amorphous In-Ga-Zn oxide (In:Ga:Zn = 1:1:2), O atom (bonded to 1 In and 3 Zn; 3.74 Å from the defect) at interstitial H (charge +1; as a hydroxyl; nearest metals Zn at 2.3 Å, Zn at 2.5 Å, Ga at 2.5 Å, In at 2.9 Å and Ga at 3.0 Å)
functional: HSE06 on r²SCAN geometries
remark: such values missed their lab check; a learned potential made the glass
¹⁷O quadrupole coupling C_Q (eQV_zz/h): -2.86 MHz

gaseous SiMe3(NCO), name: (isocyanato)trimethylsilane
functional: ωB97M-V//ωB97X-D3(BJ)
remark: the ion is at best metastable
C 2p character of the excess-electron orbital in the relaxed anion: 28 %
N 2p character of the excess-electron orbital in the relaxed anion: 20 %
O 2p character of the excess-electron orbital in the relaxed anion: 20 %
C 2s character of the excess-electron orbital in the relaxed anion: 14 %
excess-electron orbital weight outside the occupied free-atom shells (relaxed anion): 14 %
rms radius of the anion orbital holding the extra electron after geometry relaxation: 1.8 Å

alpha-quartz SiO2 (space group P3221), N on O's site next to P on Si's site, charge +1, spin 1/2, about C1 symmetry, nucleus: O with 1 P at 1.53 Å and 1 Si at 1.67 Å, 2.52 Å from the atom with the most spin
functional: hybrid DFT (HSE06)
¹⁷O hyperfine coupling (A$_{xx}$ + A$_{yy}$ + A$_{zz}$)/3: -16.3 MHz
axial component of the ¹⁷O hyperfine tensor, (A∥ − A$_{iso}$)/2: -7.65 MHz
¹⁷O quadrupolar coupling constant C$_{Q}$: -7.24 MHz
asymmetry of the EFG tensor: 0.23
Voronoi spin population of the atom: 0.039 electrons
spin-up minus spin-down s occupation in the atom's PAW sphere: 0.002 electrons

otherwise H-covered Si(001)-2×1 with rebonded SB steps, reaction C2H2(g) → C2H2* (addition to dangling bonds; one C atom bonds to each site) at two neighbouring rebonded atoms at a step's foot (bare Si and bare Si), 4.73 nm² cell
functional: rev-vdW-DF2//r²SCAN+rVV10
remark: r2SCAN+rVV10 missed its lab check on barriers; a barrierless path may exist; its electronic state is in doubt
activation energy with respect to the adsorbed reactant: -0.13 eV
transition state energy with respect to the isolated reactants: -1.02 eV
reverse barrier: 2.28 eV
E$_{a}$,overall (largest energy increase from any state to a later one): 0.00 eV

gas-phase reaction Ge(OiPr)4 + H2S → Ge(OiPr)3(SH) + iPrOH
functional: ωB97M-V//PBE0-D3(BJ)
remark: not checked against measurements
heat of reaction at 298 K (ΔH, negative if exothermic): 2.1 kJ mol⁻¹
reaction Gibbs free energy at 298 K and 1 bar: -12 kJ mol⁻¹
reaction Gibbs free energy at 500 K and 1 bar: -23 kJ mol⁻¹
reaction Gibbs free energy at 700 K and 1 bar: -35 kJ mol⁻¹

gas-phase dissociative electron attachment e⁻ + Te(iPr)2 → Te(iPr) + iPr⁻
functional: B2GP-PLYP-D3(BJ)//ωB97X-D3(BJ)
remark: not checked against measurements; a structure keeps a stray imaginary mode
thermochemical threshold at 0 K: 2.38 eV

Ru(0001) (clean surface), C atom (bonded to 4 C) of intact adsorbed tBuCOOH, surface coverage 0.99 nm⁻²
functional: PBEsol ΔSCF on r²SCAN+rVV10 geometries
remark: not checked against measurements; the hole is probably overscreened in this small cell; a charge-transfer final state, so the main line may lie higher
core-level C 1s binding-energy shift (relative to C bonded to 4 C in gaseous tBuCOOH, after adding the adsorbate-free surface's work function): -0.42 eV

isolated neutral K–Xe atom pair, lowest state found, referenced to the free atoms
functional: scalar-relativistic r²SCAN
remark: not checked against measurements
interaction potential at an internuclear distance of 3.25 Å: 0.186 eV
interaction potential at an internuclear distance of 3.5 Å: 0.093 eV
interaction potential at an internuclear distance of 3.75 Å: 0.049 eV